DFT (r2SCAN) run on Rb8Co3O8 [C2/m] finished: bulk modulus = 23 GPa
r2SCAN+rVV10 run on Sr5Bi2Te2S6 [P-3m1] finished: bulk modulus = 41 GPa
DFT (r2SCAN) run on TmMgGa [P-62m] finished: bulk modulus = 68 GPa
DFT (PBEsol) run on Fe3SnC [Pm-3m] finished: bulk modulus = 245 GPa